formula & space group & system & method & remark & result \\
\hline
clean W(110) & - & one impact of a neutral 5 eV Cl atom, at normal incidence, aiming point 0.1 Å from the highest W atom, line of incidence 0.10 Å from surface W and 1.48 Å from W at a depth of 2.1 Å, substrate at 0 K & r2SCAN molecular dynamics & one trajectory, not a mean & final kinetic energy of the remaining atoms after 131 fs 0.78 eV; potential-energy increase ΔEp in the final frame, at 131 fs 1.81 eV; accumulated damping loss E_damp to the surrounding solid at the last time step (t = 131 fs) 0.02 eV \\
removal of a neutral OH fragment from GeF3(OH)⁺ in vacuum to leave GeF3⁺ & - & - & ωB97M-V//ωB97X-D3(BJ) & not checked against measurements & dissociation energy (T = 0 K) 1.90 eV \\
AsH3/fluorinated m-HfO2(-111) (18.3 F nm⁻²) & - & molecular adsorption, coverage 0.76 nm⁻² & r2SCAN+rVV10 & the surface is metastable, as it has a lower form; a bond of the surface opens & net Bader charge of the adsorbate 0.15 e; E_vac(after adsorption) − E_vac(before adsorption) -0.41 eV \\
D022 VAl3 & I4/mmm & - & rev-vdW-DF2 & - & volume 14.6 Å^3/atom \\
hexagonal As4 Mg1 Rh6 & P-6m2 & r²SCAN geometry & r2SCAN + spin-orbit coupling + Boltzmann transport with a constant relaxation time & the same calculation in r2SCAN missed its lab check on Hall coefficients for a constant mean free path & low-field ordinary Hall constant at 295 K for a field applied along the a direction (positive if hole-like) 0.569 ×10⁻¹⁰ m³/C; RH (ordinary, B → 0, B ∥ c, T = 295 K, negative if electron-like) 5.48 ×10⁻¹⁰ m³/C; low-field ordinary Hall constant at 295 K, averaged over field directions (positive if hole-like) 2.21 ×10⁻¹⁰ m³/C \\
hexagonal Pd2 Si1 & P-62m & free-standing 0.58 nm diameter [2-1-10] nanowire, wire stoichiometry Pd8Si4, 12 atoms in the 1D unit cell & r²SCAN & - & proportion of bulk bonds up to 3.06 Å long missing from the unrelaxed as-cut structure 42 %; undercoordinated atom fraction (as cut, before relaxation) 100 % \\
Sr2Pt2Cd & Immm & r2SCAN structure, axes a < b < c & PBEsol + Boltzmann transport with a constant mean free path & not checked against measurements & [ρ(B) − ρ(0)]/ρ(0) (orbital, B ⊥ J, mean of three axes, Bλ = 100 T nm) 0.93 %; [ρ(B) − ρ(0)]/ρ(0) (orbital, B ⊥ J, mean of three axes, Bλ = 1000 T nm) 30 %; longitudinal orbital magnetoresistance Δρ/ρ at Bℓ = 100 T nm, averaged over three axes 0.46 %; longitudinal orbital magnetoresistance Δρ/ρ at Bℓ = 1000 T nm, averaged over three axes 13 % \\
reaction CH4* → CH3* + H* on Al-terminated RuAl(100) precovered with 5.6 CH3 per nm² & - & in-plane cell area 1.07 nm² & rev-vdW-DF2 & this method missed its lab check on clean surfaces' barriers; the layer rearranges into a higher form than its reference, and a lower one may exist & reverse reaction barrier with respect to separately adsorbed products 1.08 eV \\
cubic Ir & Fm-3m & Cr on Ir's site at the top of the slip by 1/6[11-2] on (111) & r²SCAN & not checked against measurements & E_seg at the site nearest the fault plane, negative for binding 0.049 eV; minimum segregation energy among sites near the fault, negative if attractive -0.102 eV; change in fault energy per 1% of sites, estimated for a dilute random solid solution -1.6 mJ/m² \\
a free-standing (110) film of 12 cation layers cut from rock salt (Fm-3m) GaN & - & bare & r2SCAN on r2SCAN+rVV10 geometries & not checked against measurements & energy of the crystal that it was cut from relative to the bulk wurtzite (P63mc) phase 929.5 meV per cation \\
amorphous SiO2 surface bearing 4.1 OH groups per nm² & - & reaction O-H* + MoO2Br2 → O-MoO2Br* + HBr at a full inhibitor layer of (dimethylamino)trimethylsilane (bound by SiMe3(NMe2) + H* → SiC3H9* + C2H7N; 2.8 per nm²), less one molecule per cell,, cell footprint 1.45 nm², gas pressure set to 10 Pa & transition-state theory on ωB97M-V//r2SCAN+rVV10 & not checked against measurements; one patch of a glass that a learned potential made; the slab has a lower form; with estimated vibrations & Arrhenius activation energy referenced to the adsorbed state at 400 °C 0.76 eV; log10 of the rate constant from the adsorbed state in s⁻¹ at 400 °C 7.0; log10 of the reverse rate constant in s⁻¹ at 400 °C 8.2; Arrhenius activation energy for desorption of the gaseous product at 400 °C 0.25 eV; 400 °C desorption rate constant of the gaseous product, as log10(k/s⁻¹) 12.8; lg of the reactive collision probability at the surface at 400 °C -6.8 \\
clean Mo(110) & - & Cl atom (bonded to 3 Mo of the surface; one of 2 alike) of reacted Cl2 (split into 2 × Cl (on Mo)), θ = 0.89 nm⁻² & r2SCAN ΔSCF on r2SCAN+rVV10 geometries & other products may be lower & Cl 2p3/2 BE (vs. EF, one-point calibration to experiment) 199.43 eV \\
amorphous form of Ga2O3 & - & O atom (bonded to 3 Ga; 3.29 Å from the defect) at interstitial H (charge -1; as a hydroxyl; nearest metals Ga at 2.6 Å, Ga at 2.6 Å, Ga at 2.8 Å, Ga at 2.9 Å and Ga at 3.1 Å) & HSE06 on r2SCAN geometries & such values missed their lab check; a learned potential made the glass; metals trap two of the electrons, and in HSE06 such forms are almost never as stable as charge +1; includes a lasting rearrangement of the glass & ¹⁷O quadrupolar coupling constant C_Q 6.70 MHz \\
gaseous IrOBr⁺ & - & doublet, cation of: bromooxoiridium & ωB97M-V//ωB97X-D3(BJ) & - & electronic energy difference E(quartet) − E(doublet) 0.31 eV \\
(110)Si/SiO2 structure & - & Si atom (bonded to 4 O at 1.59 to 1.62 Å; 3.4 Å from the defect's centre; 2.4 Å into the amorphous SiO2 from the interface) at interstitial H (charge -1; 0.1 Å into the Si from the interface) in a stack & HSE06 ΔSCF & atoms' shifts narrowly missed their lab check; one small model of the interface; the frozen core made Si's shifts 12% too large in test molecules; includes this model's interface dipole & Si 2p BE shift (zero at the mean line inside defect-free Si) 2.68 eV \\
[Fe(NO3)(H2O)5]2+ in water & - & pentagonal bipyramidal, sextet, ligand bound by 2 O; ligand, in any protonation state: nitrate & B3LYP-D4/C-PCM with no outer waters & - & highest harmonic vibrational frequency 3805 cm-1 \\
amorphous form of In2O3 & - & O atom (bonded to 3 In; to 4 In without the defect; 1.50 Å from the defect) at an O vacancy (charge +2; the missing O was bonded to 3 In; nearest metals In at 2.1 Å, In at 2.1 Å, In at 2.3 Å, In at 3.5 Å and In at 3.6 Å) & HSE06 on r2SCAN geometries & such values missed their lab check; a learned potential made the glass; includes a lasting rearrangement of the glass & ¹⁷O quadrupolar coupling constant C_Q 5.07 MHz \\
amorphous multicomponent oxide with In, Ga and Zn cations in a mole ratio of 1:3:2 & - & In atom (bonded to 6 O; 2.43 Å from the defect) at an O vacancy (charge 0; the missing O was bonded to 1 In and 3 Ga; nearest metals Ga at 1.4 Å, Ga at 1.5 Å, Ga at 2.4 Å, In at 2.4 Å and Ga at 3.2 Å) & r²SCAN & not checked against measurements; a learned potential made the glass; with the core hole its sign may differ & initial-state In 1s binding energy relative to the average for indium in the defect-free film 0.21 eV; In 1s BE shift (initial state only, same atom, defective minus pristine) 0.07 eV \\
wurtzite AlN with Zn on 8.33% of the cation sites and Ti on 8.33% of the cation sites & - & (0001) film at -2% biaxial strain, one quasi-random Al40Zn4Ti4N48 cell & GGA-PBEsol & not checked against measurements & √(C33^D/ρ) 10.17 km/s \\
WC & P-6m2 & Co migration by the vacancy mechanism, on W's site, paired with a vacancy of W & r²SCAN & not checked against measurements; activation energies built on it missed their lab check & migration barrier within the (001) plane 3.39 eV; upper bound on the migration barrier for three-dimensional diffusion 4.19 eV; E_saddle,max (solute hops) − E_min (solute–vacancy pair) 2.07 eV \\
wurtzite AlN with 12.5% Be and 12.5% Ti on the cation sublattice & - & stress-free, Al36Be6Ti6N48 SQS supercell, one configuration & r2SCAN+rVV10 & - & Q_Bader(Al), mean 2.50 e; Q_Bader(Ti), mean 2.04 e; Q_Bader(Be), mean 1.73 e; Q_Bader(N), mean -2.35 e \\
tetragonal Au2 Be1 & I4/mmm & single-crystalline, specularity parameter p = 0, average over crystal orientations & RPBE + a Boltzmann size-effect model & not checked against measurements; its bulk resistivity comes from a calculation that missed its lab check & resistivity at 295 K for a film thickness of 5 nm 17.7 uOhm cm; resistivity at 295 K for a film thickness of 10 nm 13.4 uOhm cm; resistivity at 295 K for a film thickness of 20 nm 11.2 uOhm cm; resistivity at 295 K for a film thickness of 50 nm 9.90 uOhm cm \\
clean W(110) vs. a-Si3N4 bearing 4.3 NH2/nm² and 4.3 NH/nm² & - & initial uptake of dichlorobis(cyclopentadienyl)hafnium with no inhibitor, under 10 Pa of precursor & transition-state theory on rev-vdW-DF2//r2SCAN+rVV10 (no better than guessing on published processes) & this method missed its lab check on sticking probabilities; first steps on ideal surfaces, not a film's selectivity; one patch of a glass that a learned potential made; the reference surface relaxed to a lower form; the slab has a lower form; this approach missed its lab check on selectivity; uptake on W(110) may be too high & log10(R_W(110)/R_Si3N4) for uptake at 150 °C 8.1; log10(R_W(110)/R_Si3N4) for uptake at 250 °C 7.3; log10(R_W(110)/R_Si3N4) for uptake at 350 °C 7.0 \\
Ga dangling bond (backed by three N) with Si in place of the Ga near the interface of SiO2 on the polar faces of Al0.25Ga0.75N & - & 0.6 Å deep in Al0.25Ga0.75N, measured from interface 1, its cation face (0001) adjoining SiO2 & HSE & one site in one model; this method missed its lab check & A_iso(29Si) of the atom with the highest spin population, q = +1 -851.5 MHz \\
gas-phase reaction BCl2(OSiH3) → BCl2 + OSiH3 & - & - & PBE0-D3(BJ) & not checked against measurements & bond-breaking enthalpy at 298 K 600.6 kJ/mol; entropy of reaction at 298 K and 1 bar 170 J/(mol K) \\
CsCl-type LiAg & Pm-3m & r²SCAN geometry & GGA-PBEsol & - & ρ₀λ product (constant mean free path approximation) 9.71 ×10⁻¹⁶ Ω m² \\
a free-standing (10-10) film of 6 cation layers cut from wurtzite (P63mc) ZnO & - & at -2% biaxial strain, bare & r2SCAN+rVV10 & not checked against measurements & average net cation charge from Bader analysis in cation layer 1 from the surface, mean of both surfaces 1.24 e; average net cation charge from Bader analysis in cation layer 2 from the surface, mean of both surfaces 1.26 e; average net cation charge from Bader analysis in cation layer 3 from the surface, mean of both surfaces 1.27 e \\
wurtzite Al0.75Sc0.25N with Ca on 4.17% of the cation sites and Zr on 4.17% of the cation sites & - & stress-free, one quasi-random Al32Sc12Zr2Ca2N48 cell & r²SCAN & not checked against measurements & unit-cell dimension a 3.276 angstrom; lattice constant c 5.039 angstrom \\
InGaZnO4 (R3m) with W on 11.1% of the Ga sites (1.4×10²¹ cm⁻³) & - & crystal with Ga and Zn in separate layers, periodic array of neutral dopants, at the undoped r2SCAN lattice, site symmetry m, no spin-orbit coupling & r²SCAN & the same calculation in HSE06 missed its lab check; another form is close in energy, and other methods may prefer it & increase in the optical gap ΔEg,opt (undoped host, rigid bands, equal electron density) 1.350 eV; optical effective mass for the same electron doping modeled by a rigid Fermi-level shift in the undoped host 0.467 mₑ; unscreened plasmon energy of the undoped host at matched electron density in the rigid-band approximation (RBA) 2.01 eV \\
gaseous AsFCl2⁻ & - & doublet, anion of: dichlorofluoroarsine & ωB97X-D3(BJ) & - & As–F interatomic distance 1.755 angstrom; center–ligand internuclear distance R(As–Cl) 2.442 angstrom; Cl–As–Cl angle 178 degrees; chlorine–arsenic–fluorine angle 89 degrees \\
bare Au(111) & - & ordered monolayer of the alkyne C10H18 (R-C≡CH → RCC* + ½ H2, R = octyl), 5.49 molecules per nm², 2 per cell & rev-vdW-DF2 & this kind of calculation missed its lab check; without the herringbone reconstruction & z_max(molecules) − z_max(uncoated surface), excluding H atoms 12.1 angstrom \\
gas-phase dissociative electron attachment e⁻ + Zr(CH2SiMe3)Cl3 → ZrCl3⁻ + CH2SiMe3 & - & - & PBE0-D3(BJ)//ωB97X-D3(BJ) & not checked against measurements; a ground state's spin is unsure & thermodynamic threshold (T = 0 K) 1.85 eV \\